DFT results

| Formula | Space group | Theory | Remark | Result |
|---|---|---|---|---|
| PbBi2TiO6 | R3 | DFT (r2SCAN) | without LO-TO splitting | highest zone-center phonon 616 cm-1 |
| InGaAsSb | Pmm2 | DFT-PBE | - | lowest optical phonon at the zone centre (negative if imaginary) 49.01 cm⁻¹ |